First-principles data

With GGA-PBEsol, we obtain for the (010) face of Cd$_2$Cs$_2$OSe$_2$ (space group C2/m) (10.8 Å thin film) an ionization energy of 4.52 eV.
With HSEsol, we obtain for the (11-20) face of lutetium thallium sulfide LuTlS$_2$ (space group R-3m) (7.7 Å thin film) an ionization energy of 5.33 eV.
Calculations on the (001) face of MgH$_2$OCl$_2$ (space group Pnma) (5.6 Å thin film) with v2-sregTM yield an ionization energy of 6.01 eV.
With SOGGA, we obtain for the (11-20) surface of SrIn2P2 (space group R-3m) (4.1 Å film) an ionization energy of 3.74 eV.
Calculations on the (11-20) face of magnesium cadmium zinc telluride MgCdZn$_3$Te$_5$ (space group R3m) (6.6 Å thin film) with HSE06 hybrid DFT yield an ionization energy of 5.83 eV.
Calculations on the (100) face of CdK$_2$GeSe$_4$ (space group I-4) (11.3 Å thin film) with GGA-PBEsol yield an ionization energy of 5.31 eV.
Calculations on a sheet of BiAs$_3$S$_6$ (space group P2$_1$/m) (2L) with optB86b-vdW yield an ionization energy of 5.30 eV.
Calculations on a sheet of copper tin chloride Cu$_2$SnCl$_6$ (space group R3) (4L) with HISS (remark: doubtful) yield an ionization energy of 7.42 eV.
With TM, we obtain for a sheet of LiH$_2$N an ionization energy of 4.38 eV.
With HSE06 hybrid DFT, we obtain for the (11-20) surface of HgSnS (space group P3m1) (5.9 Å film) an ionization energy of 5.06 eV.
With r2SCAN meta-GGA, we obtain for the (100) face of strontium hydride fluoride (space group P4/nmm) (14.3 Å thin film) an ionization energy of 4.11 eV.
Calculations on a neutral Hg vacancy in a sheet of HgI2 (24-atom cell) with r²SCAN+rVV10 (remark: doubtful) yield an ionization energy of 6.41 eV.